With r2SCAN+D4, we obtain for antifluorite Rb₂S (space group Fm3̄m) a theoretical Eg of 2.38 eV.
With r2SCAN+rVV10, we obtain for Cu2CdSiS4 (space group Pmn21) a cohesive energy (Ec) of 3.98 eV per atom.
With BEEF-vdW, we obtain for chromium silicide (Cr₅Si₃) (space group I4/mcm) an a of 9.076 Å and a c lattice constant of 4.576 Å. Experiment gives Cr5Si3 (I4/mcm) a = 9.19 Å (tI32).
Calculations on Cs2CdGe3Se8 (space group P212121) with DFT-r2SCAN yield a theoretical Eg of 1.98 eV. In experiments on it, the band gap is 2.49 eV (orthorhombic).